| formula | symmetry | functional | result | lab value |
|---|---|---|---|---|
| tetragonal Ca₃Mn₂Ge₃O₁₂ garnet | - | r2SCAN+U | Néel temperature T_N 19 K; mean-field estimate of the ordering temperature 29 K; Curie–Weiss θ 13 K; energy span of the magnon dispersion 6.3 meV; fastest spin-wave speed 0.95 km s⁻¹ | Néel temperature = 13 K |
| rhombohedral V₂RhC | R3̄m | r2SCAN | 400–700 nm absorption cross section per volume of a sphere in water in the small-particle limit 11 μm²/μm³; 700–1350 nm absorption cross section per volume of a sphere in water in the small-particle limit 3.2 μm²/μm³ | - |